DFT results

Q: What does PBEsol give for TaRu3 (Pm-3m)?
A: The formation energy is -0.17 eV atom⁻¹.

Task: estimate the HSE06 result for TaSbRh6 (P4/mmm, no. 123) (uniaxial strain ε = -1.2% along [110]).
Answer: theoretical band-gap energy 0.00 eV

Q: What does SCAN give for AgPt4La (F-43m, no. 216)?
A: The DOS within ~0.2 eV of E_F is 0.688 states/eV per atom.

Q: What does SevenNet-l3i5 (machine-learned potential) give for TiCo5 (F-43m)?
A: The VRH shear modulus G is 75.20 GPa, the E_VRH is 199.8 GPa, the C11 is 274.0 GPa, the C12 is 153.8 GPa, the C44 is 87.33 GPa and the Poisson's ratio ν_H in the Hill approximation is 0.328.

Task: estimate the rev-vdW-DF2 result for ReMoTe4 (P-6m2, no. 187) (at 2 gigapascals).
Answer: V/N 24.3 Å³ per atom

Q: What does r2SCAN give for In3AsS3 (P2_1/m, no. 11)?
A: The lowest q = 0 optical phonon frequency ν_opt (minus sign if imaginary) is 31.47 cm-1.

Task: estimate the PBEsol result for Ge5Si4C (Imm2).
Answer: V/N 18.9 Å³ per atom

Q: What does OFR2 give for CoNiP (P4/nmm) (-3% biaxial strain in the (100) plane)?
A: The V/N is 10.3 Å³ per atom.